Formula & Space group & System & Method & Result \\
\hline
In$_{2}$MnZr$_{2}$S$_{6}$ (indium manganese zirconium sulfide) & C2/m & - & MACE-MPA-0 (machine-learned potential) & shear modulus (Hill average) 20.70 GPa; Young's modulus (Hill average) 49.69 GPa; Poisson's ratio (Hill average) 0.200; longitudinal speed of sound in a polycrystal 3.671 km/s; transverse speed of sound in a polycrystal 2.248 km/s; elastic Debye temperature 255.1 K \\
Ag$_{3}$NO$_{3}$Se & R3c & +1% uniaxial strain parallel to [1$\bar{1}$00] & PET-MAD-S 1.6 (machine-learned potential) & volume 14.9 Å³/atom \\
CdSiAsP & I2$_{1}$2$_{1}$2$_{1}$ & - & revM06 & calculated band gap 3.06 eV \\
Au2SnSb & P4/mmm & +0.8% uniaxial strain along [110] & r2SCAN & density of states within about 0.2 eV of the Fermi level 0.429 states/eV per atom; mean Fermi velocity 11.79 10⁵ m/s; energy relative to the unstrained cell 0.782 meV/atom; uniaxial stress, positive in tension 1.240 GPa \\